Calculated properties

## hydroxylated wurtzite ZnO(0001) (5.6 bridging OH/nm²), surface Zn atom (bonded to 3 O, and to N of the adsorbate; 1.1 Å below the adsorbate-free surface's top heavy atom) beside the adsorbed product of the step O-H* + In(NMe2)3 → O-In(NMe2)2* + HNMe2, surface concentration Γ = 0.92 nm⁻²
r2SCAN+rVV10 results
remark: the slab has an unscreened polarization field; the product may have lower forms
d_min(Zn–O): 1.96 angstrom
longest Zn-O bond distance: 2.04 angstrom
bond length between surface Zn and adsorbate N: 2.01 angstrom